m-HfO₂, P substituting for O, C1-symmetric defect at the 3-fold O site, q = -1 by DFT-r2SCAN => average P–Hf bond length over 2 bonds to the defect P 2.376 Å, net μ_spin 0 μB